Calculated properties

SnRaSeS₂ (Cmcm, #63)
functional: HSE06+D3
calculated band gap: 1.04 eV